Computed values

compound; symmetry; case; theory; remark; extrinsic diffusion activation energy (fixed vacancy concentration) [eV]
WSi2; I4/mmm; Cd migration by the vacancy mechanism, on Si's site, paired with a vacancy of Si; PBEsol on r2SCAN geometries; "the same calculation in r2SCAN missed its lab check; may not be converged with the cell's size"; 0.84
AlTiN2; I41/amd; V_{N}-mediated Rh_{N} diffusion, an ordered alloy; r²SCAN; this method missed its lab check; 2.74
niobium(III) nitride; P-6m2; Pt diffusion by exchange with a vacancy, on N's site, paired with a vacancy of N; PBEsol on r2SCAN geometries; the same calculation in r2SCAN missed its lab check; 2.55
WC; P-6m2; Cd migration by the vacancy mechanism, on W's site, paired with a vacancy of W; PBEsol on r2SCAN geometries; the same calculation in r2SCAN missed its lab check; 3.24
rhodium aluminide; Pm-3m; Sn diffusion by exchange with a vacancy, on Al's site, paired with a vacancy of Al; r²SCAN; this method missed its lab check; 1.93
ditantalum carbide; P-3m1; Zr diffusion by exchange with a vacancy, on Ta's site, paired with a vacancy of Ta; RPBE on r2SCAN geometries; the same calculation in r2SCAN missed its lab check; 3.11
AlTi2N; P63/mmc; Li diffusion by exchange with a vacancy, on Al's site, paired with a vacancy of Al; optB86b-vdW on r2SCAN geometries; the same calculation in r2SCAN missed its lab check; 0.84
ScAl; Pm-3m; Cd migration by the vacancy mechanism, on Al's site, paired with a vacancy of Al; optB86b-vdW on r2SCAN geometries; "the same calculation in r2SCAN missed its lab check; the whole cell distorts, so it may depend on the cell's size; an upper bound"; 2.50